Within DFT-r2SCAN, tetragonal SnCd2K4As4 in I-42m is found to have a net magnetic moment μ of 0.0 Bohr magnetons per atom.

Within r2SCAN+U, monoclinic VAuF7 in Pm is found to have a net magnetic moment μ of 0.0 Bohr magnetons per atom.